DFT results

DFT-r2SCAN predicts that Er2Cu4P5 [I4/mmm, tetragonal] has a density of 7.17 g/cm3, a formation energy ΔEcp relative to the most competing phases of 47 meV per atom and a D(EF) of 0.31 per eV per atom.

DFT-r2SCAN predicts that alpha-Pa has a density of 15.67 g/cm3, a formation energy ΔEcp relative to the most competing phases of 1 meV per atom, a cohesion energy of 6.37 eV per atom and a D(EF) of 2.16 per eV per atom. In experiments on it, the density is 15.37 g/cm³ (body-centred tetragonal, 293 K, X-ray) and the cohesive energy is 563 kJ/mol (sublimation enthalpy at 298 K).

DFT-r2SCAN gives ZrAl4 [Cmmm, orthorhombic] a density of 3.91 g/cm3, a formation energy ΔEcp relative to the most competing phases of 56 meV per atom, a cohesion energy of 4.38 eV per atom and a D(EF) of 0.44 per eV per atom.

DFT-r2SCAN gives Ra3LaCoO6 [R-3c, rhombohedral] a density of 8.44 g/cm3 and a cohesion energy of 5.30 eV per atom.

DFT-HSE06 predicts that Ba3CaTb8Pd4O20 [I4, tetragonal] has a density of 8.24 g/cm3.

DFT-r2SCAN gives BaCu5S4 [Imm2, orthorhombic] a density of 5.51 g/cm3, a cohesion energy of 3.98 eV per atom and a D(EF) of 0.358 per eV per atom.

DFT-r2SCAN predicts that Tb5Ni2Bi [I4/mcm, tetragonal] has a density of 9.34 g/cm3, a formation energy ΔEcp relative to the most competing phases of 21 meV per atom and a D(EF) of 0.78 per eV per atom.

r²SCAN+rVV10 gives K3SbSe4 [R3c, rhombohedral] a density of 3.66 g/cm3, a formation energy ΔEcp relative to the most competing phases of -30 meV per atom and a cohesion energy of 3.07 eV per atom.

r²SCAN+rVV10 gives Pb2IBr5 [Pc, monoclinic] a density of 5.91 g/cm3, a formation energy ΔEcp relative to the most competing phases of 46 meV per atom and a cohesion energy of 2.65 eV per atom.

DFT-r2SCAN gives PbYBiO6 [P312, trigonal] a density of 7.75 g/cm3, a formation energy ΔEcp relative to the most competing phases of 51 meV per atom and a cohesion energy of 4.66 eV per atom.

DFT-r2SCAN gives LaPa4 [P4/nmm, tetragonal] a density of 13.22 g/cm3, a cohesion energy of 5.78 eV per atom and a D(EF) of 2.141 per eV per atom.

DFT-r2SCAN gives BaRu2B2 [Fddd] a density of 7.51 g/cm3, a formation energy ΔEcp relative to the most competing phases of 111 meV per atom, a cohesion energy of 5.65 eV per atom and a D(EF) of 0.36 per eV per atom.

DFT-PBE predicts that YCu2 [P6/mmm] has a density of 6.44 g/cm3, a formation energy ΔEcp relative to the most competing phases of 10 meV per atom, a cohesion energy of 4.01 eV per atom and a D(EF) of 0.55 per eV per atom.

r²SCAN+rVV10 predicts that Ca2ZnBi2 [Cmc21, orthorhombic] has a density of 6.42 g/cm3, a formation energy ΔEcp relative to the most competing phases of 8 meV per atom and a cohesion energy of 3.03 eV per atom.

r²SCAN+rVV10 gives RhH2 [Fm-3m] a density of 8.67 g/cm3, a cohesion energy of 3.51 eV per atom and a D(EF) of 0.24 per eV per atom.

vdW-DF3-opt2 predicts that La2TeBr2 [P-3m1, trigonal] has a density of 5.57 g/cm3 and a D(EF) of 0.575 per eV per atom.